| Formula | Functional | Remark | Reaction barrier measured from the adsorbed reactant [eV] |
|---|---|---|---|
| reaction RhCp(CO)* → Rh(CO)* + (Cp)* on Rh(100) | RPBE//rev-vdW-DF2 | a ligand is bound by another atom than usual; an adsorbate's ring lies on the surface, and has nearly left its metal | 0.45 |